Computed values

Crystal & Space group & Theory & Result \\
\hline
Ag₄Zr & C2/m, monoclinic & SevenNet-l3i5 (machine-learned potential) & Hill shear modulus 24.53 GPa; modulus of elasticity (Hill average) 67.47 GPa; Hill-averaged Poisson ratio 0.375; longitudinal wave speed c_L in a polycrystal 3.641 km/s; transverse elastic wave velocity in the polycrystal 1.628 km/s; elastic Debye temperature θ_D 205.8 K \\
Ti3Fe2Al & P4/mmm & PET-OMat-S (machine-learned potential) & Hill shear modulus 47.87 GPa; modulus of elasticity (Hill average) 128.8 GPa; c11 221.9 GPa; c12 71.22 GPa; c13 128.4 GPa; c33 150.8 GPa \\